{"formula": "C6H5I2N", "sg": "#19", "xc": "PBEsol+D3", "theoretical band gap [eV]": 2.8}
{"formula": "Al4 As1 Ga2 P5", "sg": "#156", "xc": "DFT-LDA", "average volume per atom [Å3/atom]": 21}
{"formula": "Ba3 Ca1 O6 Sr2", "sg": "#5", "xc": "HSE06 hybrid DFT", "theoretical band gap [eV]": 3.9}
{"formula": "Br1 Cl5 In2 V1", "sg": "#107", "xc": "PBEsol+DMFT", "theoretical band gap [eV]": 0.0}
{"formula": "C2 Hg1 N2 Se2", "sg": "#12", "xc": "HSE06+D3", "average volume per atom [Å3/atom]": 23}
{"formula": "Cd2 Hg1 S1 Se2", "sg": "#164", "xc": "r²SCAN+rVV10", "density of states within about 0.2 eV of the Fermi energy [states/eV per atom]": 0.307}
{"formula": "Zr6PdSe2", "sg": "P-62m", "xc": "DFT-LDA", "theoretical band gap [eV]": 0.0}
{"formula": "Cd5 Hg1 S1 Se5", "sg": "#156", "xc": "Stillinger-Weber (force field)", "C44 [GPa]": 27.50, "Poisson's ratio (Voigt–Reuss–Hill average)": 0.270, "longitudinal sound velocity v_l (polycrystalline) [km s⁻¹]": 3.975, "polycrystalline shear wave velocity [km s⁻¹]": 2.232, "elastic Debye temperature θ_D [K]": 245.8}
{"formula": "C6H4Br2S", "sg": "#14", "case": "at 1 GPa", "xc": "SG4", "directionally averaged hole effective mass (harmonic mean) [m₀]": 2.083}
{"formula": "Hf3V4N7", "sg": "C2/m", "xc": "rVV10", "density of states within about 0.4 eV of the Fermi energy [states/eV per atom]": 0.334}
{"formula": "Bi1 In1 Sn1 Te4", "case": "two-dimensional crystal, +1% uniaxial strain along a shortest lattice vector", "xc": "HSEsol", "theoretical minimum direct energy gap [eV]": 1.406, "total energy per atom referenced to zero strain [meV/atom]": -3.053, "uniaxial stress (tension positive) [N/m]": -0.332}
{"formula": "ordered Sn0.5Ge0.5Se0.5Te0.5", "sg": "#6", "case": "+3% biaxial strain in the (001) plane, other dimensions held", "xc": "r²SCAN+rVV10", "total energy per atom referenced to zero strain [meV/atom]": 10.78, "mean in-plane stress (negative in compression) [GPa]": 2.014}
{"formula": "Cr1 Cu9 Sc2", "sg": "#123", "xc": "r2SCAN meta-GGA", "magnetic moment per atom [μB per atom]": 0.4}
{"formula": "As1 In1 Mn1 Se1", "sg": "#160", "xc": "DFT (PBEsol)", "remark": "not the ground state", "magnetic moment per atom [μB per atom]": 1.2}
{"formula": "As1 Hg1 P1", "sg": "#160", "xc": "DFT (PBEsol)", "unit-cell parameter a [Å]": 3.393, "unit-cell parameter c [Å]": 21.40, "volumetric mass density [g/cm^3]": 7.156, "average nearest-neighbour interatomic distance [Å]": 2.710}
{"formula": "Al4 Fe1 Sc2 Si2", "sg": "#139", "xc": "PBEsol+DMFT", "largest persistent d-electron local moment in the paramagnet [μB]": 0.237, "maximum instantaneous local moment of a d shell [μB]": 1.602, "quasiparticle mass enhancement factor m*/m_b": 1.133}